DFT results

r2SCAN run on boundary diffusion of Co along the commensurate (coincidence) Cu(111)/3C-SiC(111) interface, Si termination, 13:9 coincidence cell, rotation angle 13.9°, SiC strained by -1.4% and -1.4% (remark: this method missed its lab check; an idealized interface) finished: energy of the substitutional Co above the most stable state of Co there = 0.00 eV, energy of the pair of substitutional Co and a vacancy on Cu sites above the most stable state of Co there = 0.97 eV, energy of the Co interstitial or interstitialcy above the most stable state of Co there = 1.73 eV
r2SCAN run on Co diffusing along the Cu(111)/TiN(111) CSL interface (N termination), 4:3 coincidence cell, rotation angle 30°, TiN strained by -2.4% and -2.4% (remark: this method missed its lab check; an idealized interface) finished: energy of the substitutional Co above the most stable state of Co there = 0.00 eV, energy of the pair of substitutional Co and a vacancy on Cu sites above the most stable state of Co there = 0.27 eV